Calculated properties

| Compound | Space group | Case | Theory | Remark | Result | experiment |
|---|---|---|---|---|---|---|
| CaAs2 | Pnma | (010) surface plane, 9.4-Å-thick slab | r²SCAN | - | surface energy σ 0.53 J/m2 | - |
| Ni4AuGa3 | P4/mmm | Au_Ga[0] (site 1 of 3), 32-atom supercell, referenced to the pure elements | r2SCAN+rVV10 | - | defect formation energy 1.03 eV | - |
| Co3AlCu3 | Cm | - | PBEsol+DMFT | - | largest persistent d-electron local moment in the paramagnet 0.902 μ_B; maximum equal-time d-shell moment 1.641 μ_B; quasiparticle mass renormalization 2.349 | - |
| K3AuSn4 | Pmmn | Bi substituting for Sn (site 2 of 2), 1 in 16 | SevenNet-0+D3(BJ) (machine-learned potential) | - | substitution energy E_sub 0.07 eV | - |
| MoGa2SbO8 | Cmmm | - | r²SCAN | not the ground state | a-axis length 6.387 Å; b lattice parameter 6.517 Å; cell parameter along the c axis 6.171 Å; ρ_calc 6.273 g/cm^3; ⟨d_NN⟩ 1.957 Å; mean nearest-neighbour (NN) distance of molybdenum for a coordination number of 6 1.966 Å | - |
| TaNb2Mo2Si10 | Fmmm | neutral Mo vacancy, 45-atom cell, from the pure elements | HSE06 | doubtful: it includes the strain energy of another functional's geometry | defect formation energy 5.29 eV | - |
| Cs2AgAuCl2F4 | Fmmm | - | PBEsol | doubtful: the gap is so narrow that the bands may be inverted | direction-averaged hole mass m_h (harmonic mean) 0.245 mₑ | - |
| CsVCl6 | C2/m | (010) surface plane, 6.9-Å-thick slab | PET-OMAD-S (machine-learned potential) | - | surface energy σ 0.04 J/m2 | - |
| AgMnZrS4 | Imma | - | PBEsol | not the ground state | largest local magnetic moment (spin contribution) 3.417 μ_B | - |
| Sc2ZrCo3 | P4/mmm | - | HSE06 | - | net magnetic moment μ 0.21 μB/atom | - |
| CuTi4InSe8 | I-4m2 | Cu_Se[0] (next to 1 Cu and 3 Ti), 28-atom supercell, referenced to the pure elements | r²SCAN | - | defect formation energy 3.90 eV | - |
| Hf3ZrS6Se2 | Pm | S_i[0], 24-atom supercell, referenced to the pure elements | rev-vdW-DF2 | doubtful: it includes the strain energy of another functional's geometry | defect formation energy 1.08 eV | - |
| RbKGe2H6 | Pm | - | PBEsol | - | formation energy from the elements -0.15 eV per atom | - |
| MgSn2O3 | Pmmn | Mg_Sn[0], 24-atom supercell, referenced to the pure elements | MACE-MPA-0+D3(BJ) (machine-learned potential) | - | defect formation energy -1.68 eV | - |
| vanadium | Fd-3m | (001) surface plane, 8.0-Å-thick slab | EAM (force field) | - | surface energy σ 2.40 J/m2 | V (bcc, Im-3m): mean surface energy = 2.5 J/m² |
| HfGeO4 | P4/nbm | - | r2SCAN+D3(BJ)-ATM | doubtful | direction-averaged hole mass m_h (harmonic mean) 2.074 mₑ | - |
| OsO2Cl2 | - | Cl_Os[0] in a sheet, 20-atom supercell, referenced to the pure elements | r2SCAN+SOC | doubtful | defect formation energy 10.18 eV | - |
| Ti5NbAl2C4 | P-3m1 | - | r²SCAN | - | D(E) averaged from about 0.4 eV below to about 0.4 eV above E_F 0.320 states/eV per atom | - |
| HoCo2Si2 | I4/mmm | - | PET-OMat-S (machine-learned potential) | - | volume 14.5 Å³/atom | - |
| Y2Pt | Pnma | Ag_Pt, 1/8 substitution | OFR2 | doubtful: it includes the strain energy of another functional's geometry | substitution energy E_sub 2.28 eV | - |
| Y6AuAg5 | P2/m | La_Y (14-fold site), 1/12 substitution | MACE-MPA-0 (machine-learned potential) | - | substitution energy E_sub 0.20 eV | - |
| Ga4AlAs4Sb | R3m | (11-20) surface, 6.1 Å film | optPBE-vdW | - | CBM depth below vacuum 4.86 eV | - |
| InGa3Se4 | P2/m | atomically thin sheet, layer number N = 1 | r2SCAN+D3(BJ) | - | formation energy from the elements -0.61 eV per atom | - |
| MnNiF6 | R-3 | Mn_Ni[0], 32-atom supercell | r²SCAN | - | total magnetic moment per cell 23 μ_B; largest local magnetic moment (spin contribution) 3.932 μ_B | - |